{"compound": "Cu2Pt2NiAl5", "space_group": "Amm2", "method": "GGA-PBEsol", "E_f [eV per atom]": -0.6}
{"compound": "Pt7Cu5", "space_group": "Pmm2", "method": "GGA-PBEsol", "N(E) within ~0.4 eV of E_F [states/eV per atom]": 0.772, "modulus of rigidity (Hill average) [GPa]": 78.11, "VRH-averaged elastic modulus E [GPa]": 210.8, "Poisson's ratio (Voigt–Reuss–Hill average)": 0.350}
{"compound": "tetragonal Ag2BaGe2", "space_group": "I4/mmm, #139", "system": "Ga at the Ge position, 10% Ga substitution", "method": "GGA-PBEsol", "N(E) within ~0.4 eV of E_F [states/eV per atom]": 0.384}
{"compound": "monoclinic AlAgCu2Ni", "space_group": "Pm, #6", "method": "r²SCAN", "mean Cu–neighbor distance (12 nearest neighbors) [angstrom]": 2.645, "mean Ag–neighbor distance (12 nearest neighbors) [angstrom]": 2.688}
{"compound": "tetragonal CuPd2Ta", "space_group": "I4/mmm, #139", "method": "HSE", "N(E) within ~0.2 eV of E_F [states/eV per atom]": 0.389, "average Fermi velocity [10⁵ m/s]": 2.959}
{"compound": "tetragonal VGeO4", "space_group": "I41md, #109", "method": "GGA-PBEsol", "bulk modulus [GPa]": 238}
{"compound": "tetragonal AlZn2AgTe4", "space_group": "I-42m, #121", "system": "Ga at the Al position, substitution level 1/4", "method": "r²SCAN", "lattice parameter a [angstrom]": 6.232, "lattice parameter c [angstrom]": 12.19, "avg. dopant–NN distance (4 neighbors) [angstrom]": 2.636, "per-atom volume change ΔV/V_0 [%]": -0.026}
{"compound": "tetragonal In3PtBa", "space_group": "P4/nmm, #129", "system": "neutral Pt-site vacancy, relative to the pure elements, supercell of 30 atoms", "method": "rMS-RPBEl", "remark": "doubtful: it includes the strain energy of another functional's geometry", "formation energy E_f [eV]": 1.6}
{"compound": "Sr2CeIrO6", "space_group": "P21/c", "system": "(010) surface, 8.8 Å film", "method": "HISS", "largest on-site spin moment [μB]": 0.548}
{"compound": "O1-NiO2", "space_group": "P-3m1, #164", "method": "BLYP+U", "theoretical widest band gap in the vicinity of the Fermi level [eV]": 1.181, "theoretical HOMO-LUMO gap [eV]": 1.181}
{"compound": "orthorhombic Co2CuSrF8 (100) surface", "space_group": "Cmmm, #65", "system": "d_slab = 10.2 Å", "method": "r2SCAN+rVV10", "CBM depth below vacuum [eV]": 5.8}
{"compound": "V4InC2As", "space_group": "P-6m2", "method": "PBEsol+DMFT", "largest lasting magnetic moment of any d shell in the paramagnetic regime [μB]": 0.193, "maximum instantaneous local moment of a d shell [μB]": 1.813}
{"compound": "monoclinic Hf5S7Se3", "space_group": "Cm, #8", "system": "2D sheet, 2 ML", "method": "r2SCAN+D3(BJ)", "CBM depth below vacuum [eV]": 5.0}
{"compound": "orthorhombic SnSr2 (001) surface", "space_group": "Pnma, #62", "system": "d_slab = 10.0 Å", "method": "r²SCAN", "CBM depth below vacuum [eV]": 2.2}
{"compound": "Ta3Ru4Cu", "space_group": "Pmmm", "system": "neutral Ru vacancy (next to 2 Cu, 6 Ru and 6 Ta), 32-atom cell", "method": "r2SCAN+D3(BJ)-ATM", "N(E) within ~0.4 eV of E_F [states/eV per atom]": 0.424}
{"compound": "hexagonal CoY6Sb2", "space_group": "P-62m, #189", "method": "PET-OMat-S (machine-learned potential)", "E_f [eV per atom]": -0.6}
{"compound": "monoclinic Al4Ga2N3P3", "space_group": "Cm, #8", "system": "neutral Ga-site vacancy (3-fold site), 24-atom supercell", "method": "GGA-PBEsol", "remark": "doubtful", "M_tot per cell [μB]": 0.000, "largest on-site spin moment [μB]": 0.000}
{"compound": "HgTeSe2", "space_group": "C2/m", "system": "sheet, 3 layers", "method": "rVV10", "CBM depth below vacuum [eV]": 4.7}
{"compound": "cubic PdRuNb6", "space_group": "Pm-3, #200", "method": "PET-OMat-S (machine-learned potential)", "bulk modulus [GPa]": 190}
{"compound": "monoclinic Al4GaInAs6", "space_group": "Cm, #8", "system": "neutral As-site vacancy (site 2 of 6), 36-atom supercell", "method": "GGA-PBEsol", "remark": "doubtful", "M_tot per cell [μB]": 0.222, "largest on-site spin moment [μB]": 0.036}
{"compound": "Ba2MgF6", "system": "(100) film, about 8 Å thick (on the ordered crystal's own axes), with Br for the outermost F", "method": "HSE", "CBM depth below vacuum [eV]": 1.9}
{"compound": "tetragonal LiNa2PSe4 (100) surface", "space_group": "I-4, #82", "system": "d_slab = 14.2 Å", "method": "r2SCAN+D3(BJ)", "CBM depth below vacuum [eV]": 3.9}
{"compound": "trigonal SbTeBr", "space_group": "P3m1, #156", "method": "HSE06+D3(BJ)", "theoretical widest band gap in the vicinity of the Fermi level [eV]": 1.329, "theoretical HOMO-LUMO gap [eV]": 1.329}
{"compound": "monoclinic Cd7S2Se3Te2", "space_group": "Cm, #8", "system": "As at the Te position (site 2 of 2), substitution level 1/6", "method": "r2SCAN+D4", "remark": "doubtful: the smearing may have much effect on the result", "M_tot per cell [μB]": 0.000, "largest on-site spin moment [μB]": 0.000}
{"compound": "trigonal Nb2SrBa3O9", "space_group": "P-3m1, #164", "system": "Mg at the Nb position, substitution level 1/4", "method": "HSE", "theoretical widest band gap in the vicinity of the Fermi level [eV]": 1.799, "theoretical HOMO-LUMO gap [eV]": 1.563, "M_tot per cell [μB]": 3, "largest on-site spin moment [μB]": 0.850}
{"compound": "CoAgSb2", "space_group": "P-3m1", "method": "HSE12", "average volume per atom [A^3/atom]": 20}
{"compound": "MgSc2SnO6", "system": "(10-10) film, about 9 Å thick (on the ordered crystal's own axes)", "method": "GGA-PBEsol", "VBM depth below vacuum [eV]": 5.4}
{"compound": "monoclinic Au8CuTi", "space_group": "C2/m, #12", "method": "LDA", "N(E) within ~0.4 eV of E_F [states/eV per atom]": 0.450}
{"compound": "tetragonal Cu3Ti5", "space_group": "P4/mmm, #123", "system": "Mg at the Ti position (site 2 of 3), substitution level 1/20", "method": "r2SCAN+rVV10", "N(E) within ~0.4 eV of E_F [states/eV per atom]": 0.937}
{"compound": "orthorhombic ZnMgSrBaN", "space_group": "Pmmm, #47", "method": "GGA-PBEsol", "Debye temperature from elastic constants [K]": 268.4}
{"compound": "tetragonal AlAgSe2 (101) surface", "space_group": "P42/m, #84", "system": "d_slab = 8.6 Å", "method": "HSE", "nearest-neighbor distance averaged over all atoms [angstrom]": 2.382, "vertical distance between the film's topmost and bottommost nuclei [angstrom]": 7.629, "shortest interatomic distance [angstrom]": 2.278}
{"compound": "hexagonal Hf2CSb", "space_group": "P63/mmc, #194", "method": "PET-OMat-S (machine-learned potential)", "C44 [GPa]": 98.26, "Poisson's ratio (Voigt–Reuss–Hill average)": 0.287, "speed of sound (longitudinal, polycrystalline) [km s⁻¹]": 4.552, "transverse elastic wave velocity in the polycrystal [km s⁻¹]": 2.489, "Debye temperature from elastic constants [K]": 318.4}